Q: What does r2SCAN+rVV10 give for Al5LaSr4 (#123)?
A: The V/N is 29.8 Å3/atom.

Q: What does PBEsol give for Hg3Pb3S2Se4 (#8)?
A: The V/N is 30.7 Å3/atom.